Simulation summary

At the RPBE//r²SCAN+rVV10 level, a neutral Ge atom on Ga's site in H-capped GaP(001)-2×2 (1 H atom per dimer, A_cell = 1.18 nm²) (remark: r2SCAN+rVV10 missed its lab check) shows a segregation energy from the tenth atomic layer to the second atomic layer (negative if favourable) of -0.42 eV, a segregation energy from the tenth atomic layer to the fourth atomic layer (negative if favourable) of -0.16 eV, a segregation energy from the tenth atomic layer to the sixth atomic layer (negative if favourable) of -0.04 eV and a segregation energy from the tenth atomic layer to the eighth atomic layer (negative if favourable) of -0.06 eV.